β-Si3N4(0001) with 6.0 NH2 and 6.0 NH per nm², reaction B-N-H* + SiH2Cl2 → B-N-SiH2Cl* + HCl (next cycle's ligand exchange; following N-H* + BCl3 → N-BCl2* + HCl and then N-BCl2* + NH3 → N-BCl(NH2)* + HCl and then N-BCl(NH2)* + NH3 → N-B(NH2)2* + HCl; the grafted B is bonded to one NH of the surface), 1.50 nm² cell
functional: r²SCAN+rVV10
change in slab dipole per cell along the outward normal from before to after the step, once any volatile product has left: -0.78 e Å